Computed values

* isolated Ti adatom at the A step of stepped Cu(111) (square microfacet): r²SCAN+rVV10 (remark: the adatom is metastable, as it's lower once it enters or rearranges the surface) distance to the nearest Cu atom (at the step's foot) 2.50 Å, Bader charge (at the step's foot) 1.10 e, magnitude of its Hirshfeld spin moment (at the step's foot) 1.63 μB